Pt₃RhCu₂Al₆ [I4mm], ε_biax = +2% in the (001) plane by r2SCAN meta-GGA => electronic density of states near the Fermi level (within about 0.4 eV) 0.339 states/eV per atom, average in-plane stress (σxx + σyy)/2 (tensile > 0) 4.002 GPa
Y₂ScInN₄ [P4/mmm], ε_biax = -1.5% in the (001) plane by DFT-LDA => mean atomic volume 13 A^3/atom
Y₂O₂Te [I4/mmm], ε_biax = +1.6% in the (110) plane by B3PW91 => calculated Eg 2.1 eV
InGa₂P₃ [I4̄m2], ε_biax = -1.2% in the (001) plane by PET-OMat-S (machine-learned potential) => mean atomic volume 22 A^3/atom
LiNa2BiBr6 [R3] by DFT (PBEsol) (remark: without LO-TO splitting) => top zone-centre optical mode 228 1/cm
Zn₄S₂SeTe [Pm], uniaxial strain ∥ [100]: -1.6% by DFT (PBEsol) (remark: doubtful) => direction-averaged optical dielectric constant 7.131, n_avg (long-wavelength limit, mean over directions) 2.670
Rb₃AuBr₂ [Immm] by DFT (PBEsol) (remark: without LO-TO splitting) => top zone-centre optical mode 88 1/cm
Be2HgZnTe4 [Pmm2] by N12 (remark: doubtful) => direction-averaged optical dielectric constant 9.475, n_avg (long-wavelength limit, mean over directions) 3.078